[PBE] PdPtCd₄Zn₂ (#25): volume = 17.9 A^3/atom
[MACE-MPA-0 (machine-learned potential)] CaMgMn3O8 (Cm): volume = 11.4 A^3/atom
[LDA (VWN)] A15 trivanadium silicide (#223), Zn replacing Si, dopant: Zn, 12.5% (remark: doubtful): DOS within ~0.4 eV of EF = 1.209 states/eV per atom
[HSE06@PBE] alpha-lithium aluminate(112̄0) slab (#166), 5.7 Å thick film: theoretical band gap Eg = 5.17 eV
[r2SCAN] antifluorite sodium selenide(110) slab, 19.3 Å thick film: mean nearest-neighbour (NN) spacing = 2.895 Å, film thickness (nucleus to nucleus) = 16.62 Å, min. internuclear distance = 2.849 Å
[PBEsol] Ag₂CeYSe₄ (#12), neutral Se-site vacancy (next to 3 Ag, 1 Ce and 2 Y), 32-atom cell, chemical potentials of the pure elements: formation energy E_f = 1.95 eV
[PBE+D3] ordered Ga₁.₅Al₀.₅NP (#35), Zn replacing Ga (site 2 of 2), dopant: Zn, 16.7% (remark: doubtful): net magnetic moment of the simulation cell (spin only) = 0.307 μB, maximum spin magnetic moment on a single atom = 0.054 μB
[PBE] Ge₂SbGaTe₅ (#156), neutral Te-site vacancy (next to 3 Ga), 36-atom cell, chemical potentials of the pure elements (remark: doubtful: it includes the strain energy of another functional's geometry): formation energy E_f = 0.74 eV